Within r2SCAN+rVV10//rev-vdW-DF2, the NH₃ adsorbate on Ir(111) with an existing adlayer of 1.9 C5H4Me per nm² (1.61 nm² cell) (remark: the same calculation in rev-vdW-DF2 missed its lab check on clean surfaces; the clean surface's cell may differ in width) is found to have an adsorption energy relative to that on the clean surface (positive = destabilized) of 0.51 eV.

adsorbed H₂ on Mo(321) with preadsorbed F at 10.8 atoms/nm² (1.11 nm² cell) was studied in optB88-vdW//rev-vdW-DF2 (remark: the same calculation in rev-vdW-DF2 missed its lab check on clean surfaces; it may split as it lands; it binds differently on the clean surface), where its adsorption energy relative to that on the clean surface (positive = destabilized) equals 0.30 eV.

Within optB88-vdW//rev-vdW-DF2, adsorbed RuCl₂(CO) on Ru(0001) with preadsorbed N at 5.9 atoms/nm² (1.02 nm² cell) (remark: the same calculation in rev-vdW-DF2 missed its lab check on clean surfaces; the layer rearranges into a higher form than its reference, and a lower one may exist; an adsorbed state may be short-lived) is found to have an adsorption energy relative to that on the clean surface (positive = destabilized) of 0.93 eV.

Within r2SCAN+rVV10//rev-vdW-DF2, OH/Rh(111) with 1.9 acac nm⁻² preadsorbed (1.57 nm² cell, acac: acetylacetonate) (remark: the same calculation in rev-vdW-DF2 missed its lab check on clean surfaces; the slab's lower magnetic state isn't used; the clean surface's cell may differ in width) is found to have an adsorption energy relative to that on the clean surface (positive = destabilized) of -0.11 eV.

Al(CH3)3F adsorbed on Al-terminated RuAl(100) precovered with 16.7 F per nm² (1.07 nm² cell) was studied in rev-vdW-DF2 (remark: this method missed its lab check on clean surfaces; the surface itself rearranges; an adsorbed state may be short-lived; the search may have missed a lower arrangement of the layer; it binds differently on the clean surface), where its adsorption energy relative to that on the clean surface (positive = destabilized) equals 2.61 eV.

Within r2SCAN+rVV10//rev-vdW-DF2, SiHI₂ adsorbed on the Si-terminated (112) surface of tetragonal MoSi₂ precovered with Si at 16.9 nm⁻² (1.24 nm² cell) (remark: the same calculation in rev-vdW-DF2 missed its lab check on clean surfaces; the surface itself rearranges; the layer rearranges into a lower form than its reference; an adsorbed state may be short-lived; the layer has a lower arrangement that the search missed) is found to have an adsorption energy relative to that on the clean surface (positive = destabilized) of -0.06 eV.

Within RPBE//rev-vdW-DF2, Ni(Me-amd)2 adsorbed on Al/Ni-terminated NiAl(110) precovered with 21.9 Ni per nm² (1.64 nm² cell, Me-amd: N,N'-dimethylacetamidinate) (remark: the same calculation in rev-vdW-DF2 missed its lab check on clean surfaces; the surface itself rearranges; may include the slab's own magnetism; the program warned about an electronic state; it binds differently on the clean surface) is found to have an adsorption energy relative to that on the clean surface (positive = destabilized) of -0.33 eV.

Cu(acac) adsorbed on Al-terminated θ-CuAl2(001) precovered with 10.9 O per nm² (1.83 nm² cell, acac: acetylacetonate) was studied in optB88-vdW//rev-vdW-DF2 (remark: the same calculation in rev-vdW-DF2 missed its lab check on clean surfaces; the surface itself rearranges; a bond is so stretched that an adsorbate may be little more than its pieces; the layer rearranges into a higher form than its reference, and a lower one may exist; an adsorbed state may be short-lived; the layer has a lower arrangement that the search missed; the clean surface's cell may differ in width), where its adsorption energy relative to that on the clean surface (positive = destabilized) equals -0.13 eV.

SiH2Cl2 adsorbed on Ni/Si-terminated NiSi(111) precovered with 0.6 iPr-dad per nm² (1.54 nm² cell, iPr-dad: 1,4-diisopropyl-1,4-diazabutadiene) was studied in optB88-vdW//rev-vdW-DF2 (remark: the same calculation in rev-vdW-DF2 missed its lab check on clean surfaces; the clean surface's cell may differ in width), where its adsorption energy relative to that on the clean surface (positive = destabilized) equals -0.08 eV.

Within r2SCAN+rVV10//rev-vdW-DF2, a Si₂H₆ surface species on the silicon termination of C54-TiSi₂(111) with N(CH₃)₂ preadsorbed at an areal density of 3.7 nm⁻² (1.36 nm² cell) (remark: the same calculation in rev-vdW-DF2 missed its lab check on clean surfaces; an adsorbed state may be short-lived; it may split as it lands; it binds differently on the clean surface) is found to have an adsorption energy relative to that on the clean surface (positive = destabilized) of 0.29 eV.